Q: What does r²SCAN+rVV10 give for the reaction SiH3(g) + Cl* → SiH3Cl(g) (abstraction by a radical) at a surface Si atom on Cl-terminated Si(110) (1.25 nm² cell) (remark: not checked against measurements; includes the strain of a crowded layer)?
A: The binding energy before reaction (negative if bound) is -0.16 eV, the reaction energy with both reactants and products at infinite separation is -1.04 eV, the energy of reaction from isolated reactants to adsorbed products, before any product desorbs is -1.34 eV and the desorption energy E_des (gaseous product) is 0.30 eV.

Q: What does RPBE//r²SCAN+rVV10 give for the reaction AsH3(g) + Cl* → AsH2* + HCl(g) (exchange with a surface group; the two bonds swap partners) at a surface Ge atom next to Ge on chlorine-terminated Si(001)-2×1 surface (2.36 nm² cell) (remark: not checked against measurements)?
A: The binding energy before reaction (negative if bound) is 0.07 eV, the reaction energy with both reactants and products at infinite separation is 0.10 eV and the energy of reaction from isolated reactants to adsorbed products, before any product desorbs is 1.07 eV.

Q: What does RPBE//r²SCAN+rVV10 give for the etch step (*O)3SiF + HCl(g) → (*O)2SiClF + *OH (HCl breaking the Si-O back bond) on hydroxylated (101) surface of α-cristobalite SiO₂ with 4.9 single silanol groups nm⁻² (1.63 nm² cell) (remark: not checked against measurements)?
A: The initial-state adsorption energy E_ads (negative values indicate binding) is -0.17 eV, the reaction energy relative to the separated reactants is 1.39 eV and the lowest reaction energy found among the sites, separated reactants to product is 0.55 eV.

Task: estimate the r²SCAN+rVV10 result for the ligand transfer F* + SiCl4 → Cl* + SiFCl3, which hands Cl to a top Hf atom (originally bonded to 5 F and 3 O; already with 2 Cl in place of as many F; already 2.8 Å from its original site) on fluorinated (-111) surface of monoclinic HfO₂ with 18.3 F atoms per nm² (1.31 nm² cell) (remark: not checked against measurements; the starting surface has a lower form; the surface is metastable, as it has a lower form).
Answer: initial-state adsorption energy E_ads (negative values indicate binding) -0.61 eV, energy of reaction from the isolated reactants to the adsorbed products, without desorption -0.98 eV and overall reaction energy for the lowest-energy surface structure found, separated reactants to separated products -0.36 eV